DFT results

HSE06 ΔSCF on r2SCAN+rVV10 geometries gives an F atom (bonded to Si; F-Si 1.63 Å) of intact adsorbed SiF4 on bare, unpassivated (-111) surface of the monoclinic polymorph of ZrO2 (at a coverage of 0.75/nm²) (remark: its lab check passed, but had no case like this; at best metastable, as a reacted form is lower) a core-level F 1s binding energy (from the vacuum level of the adsorbate-free surface, calibrated to one measured line) of 690.45 eV.
ωB97M-V//ωB97X-D3(BJ) gives the gas-phase reaction CoCp2 + Si(OCH3)(OSiH3)3 → Co(CH3O)Cp + Si(OSiH3)3(cyclo[CHCHCHCHCH]) (second reactant: a molecular model of a methoxy group; surface modeled: silica) (remark: another of the model's groups binds in the highest saddle, which may lie too low) a Eckart tunneling factor at the highest transition state (100 °C, quartet path) of 1, a Eckart tunneling factor at the highest transition state (200 °C, quartet path) of 1, a Eckart tunneling factor at the highest transition state (300 °C, quartet path) of 1 and a Eckart tunneling factor at the highest transition state (400 °C, quartet path) of 1.
r2SCAN predicts that a complex of a Cd substitutional on Ga and a Ga monovacancy (Cd_Ga–V_Ga) in wurtzite gallium nitride (P6_3mc, no. 186) (total magnetization (μB): 2 for q = -2, 1 for q = -3) (remark: the pair isn't bound at some charges; such values missed their lab check) has a relaxation energy (charge -2, from the geometry of charge -3) of 0.34 eV, a Huang Rhys factor (charge -2, from the geometry of charge -3) of 7.7, an effective phonon energy (charge -2, along the -2/-3 configuration coordinate) of 32 meV, a relaxation energy (charge -3, from the geometry of charge -2) of 0.47 eV, a Huang Rhys factor (charge -3, from the geometry of charge -2) of 10 and an effective phonon energy (charge -3, along the -2/-3 configuration coordinate) of 38 meV.
rev-vdW-DF2 predicts that an ordered monolayer of the carboxylic acid C13H26O2 (R-COOH → RCOO* + ½ H2, R = dodecyl) on unmodified niobium (110) (surface density 4.34 molecules per nm², 1 in each cell) (remark: not checked against measurements; a carboxylate has bent over, and binds through its carbon too) has a reaction energy per molecule (from the uncoated surface and the gas, negative if favourable) of -4.08 eV and a reaction energy per area (from the uncoated surface and the gas, negative if favourable) of -17.7 eV/nm².
PBEsol on HSE06 geometries gives a complex of antisite C on the Si sublattice and a Cl substitutional on C (C_Si–Cl_C) in 4H-silicon carbide (P6_3mc, no. 186) (4H polytype, charge 0, spin 1/2, on the hexagonal site of C and the quasi-cubic site of Si, about Cs symmetry, nucleus: Si with 4 C at 1.88 to 1.89 Å, 2.65 Å from the atom with the most spin) (remark: the isotropic part lacks core polarization) an isotropic ²⁹Si hyperfine coupling a of -24.5 MHz and an axial ²⁹Si hyperfine coupling b (A∥ = a + 2b) of -1.32 MHz.
LAK on r2SCAN geometries gives an O atom (bonded to 1 In and 2 Ga; 2.55 Å from the defect) at an O vacancy (charge +2; the missing O was bonded to 3 Ga; nearest metals Ga at 1.9 Å, Ga at 2.2 Å, Ga at 2.8 Å, Ga at 3.0 Å and Ga at 3.3 Å) in amorphous oxide of In and Ga in the atomic ratio 1:5 (remark: such values missed their lab check; a learned potential made the glass; includes a lasting rearrangement of the glass) a quadrupole coupling C_Q of ¹⁷O of 3.30 MHz.
r2SCAN+rVV10//rev-vdW-DF2 gives the elementary step AlCl3* → AlCl2* + Cl* on RhAl(110) (Al/Rh termination, CH2CHCH2 precoverage 3.0 nm⁻²) (1.01 nm² surface supercell) (remark: the same calculation in rev-vdW-DF2 missed its lab check on clean surfaces' barriers; the clean surface's value is doubtful) an energy of the transition state less that on the clean surface, both relative to the gas of 0.36 eV.
r2SCAN predicts that V_O in amorphous In-Ga-Zn-O (In:Ga:Zn = 3:1:2 at. ratio) (EF = EC, 24 sampled sites capable of trapping electrons) (remark: a learned potential made the glass; not checked against measurements) has a share of sites whose stable charge is +2 of 96 % and a share of sites whose stable charge is 0 of 4 %.
optB88-vdW//rev-vdW-DF2 gives the reaction Al(EtCp)(CH3)2* → Al(EtCp)(CH3)* + CH3* on Al-terminated NiAl(100) (remark: this method puts whole depositions too far uphill; an adsorbate's ring lies on the surface, and has nearly left its metal) a reaction energy (each species adsorbed separately) of -0.30 eV.
RPBE//r2SCAN+rVV10 gives the reaction Fe* + 3 CH3OH(g) → Fe vacancy holding 3 H + Fe(OCH3)3(g) at a top Fe atom (originally bonded to 5 O) on clean (01-12)-oriented α-Fe2O3 slab (surface unit cell of 1.35 nm²) (remark: r2SCAN+rVV10 missed its lab check on which materials etch) an overall reaction energy per atom removed of 0.48 eV.
RPBE//r2SCAN+rVV10 gives the reaction GaCl3(g) → GaCl2* + Cl* (dissociative adsorption; GaCl2 goes to the In adatom and Cl to the N rest atom) at an adatom and the nearest rest atom (bare In and bare N) on clean In-adatom InN(000-1)-(2×2) surface (surface cell area 1.30 nm²) (remark: not checked against measurements) an adsorption energy before reaction (negative if bound) of -2.71 eV and a reaction energy (from the separated reactants to the product) of -0.11 eV.
DD-PBE0 on HSE06 geometries predicts that a complex of an Al substitutional on Ga and a Be substitutional on Ga (Al_Ga–Be_Ga) in beta-gallium oxide (charge 0, spin 1/2, on the Ga site with 4 O at a mean 1.84 Å and the Ga site with 6 O at a mean 2.00 Å, about C1 symmetry, nucleus: Al with 6 O at 1.88 to 2.00 Å, part of the defect, 4.68 Å from the atom with the most spin) (remark: the isotropic part lacks core polarization) has an isotropic ²⁷Al hyperfine coupling a of -0.03 MHz and an axial ²⁷Al hyperfine coupling b (A∥ = a + 2b) of 0.19 MHz.